HSE06 ΔSCF on r²SCAN geometries gives Li_i-Al_Ga in monoclinic gallium sesquioxide (charge +1, on the Ga site with 6 O at 1.94 to 2.07 Å, atom: Li with 4 O at 1.76 to 2.26 Å and 4 Ga at 2.31 to 2.60 Å, part of the defect) (remark: such values missed their lab check, which had only other elements) a Li 1s XPS chemical shift vs. Li on the Ga site (q = -2) of 2.24 eV.